Calculated properties

the gas-phase dissociative ionization e⁻ + MoO2Cl(OiPr) → MoO2(OiPr) + Cl⁺ + 2 e⁻; PBE0-D3(BJ)//ωB97X-D3(BJ) (remark: not checked against measurements); thermodynamic energy threshold E_thr at 0 K 17.28 eV
gas-phase DI process e⁻ + YH2(NH2) → 2e⁻ + YH2⁺ + NH2; ωB97M-V//ωB97X-D3(BJ) (remark: not checked against measurements); thermodynamic energy threshold E_thr at 0 K 10.56 eV
gas-phase dissociative electron attachment e⁻ + GaMe2(CH2SiMe3) → GaMe2⁻ + CH2SiMe3; B2GP-PLYP-D3(BJ)//ωB97X-D3(BJ) (remark: not checked against measurements); thermodynamic energy threshold E_thr at 0 K 2.38 eV
electron-impact fragmentation of IrClBr2 gas into the cation IrClBr⁺ and the atomic anion Br⁻; ωB97M-V//ωB97X-D3(BJ) (remark: not checked against measurements; a ground state's spin is unsure); thermodynamic energy threshold E_thr at 0 K 8.49 eV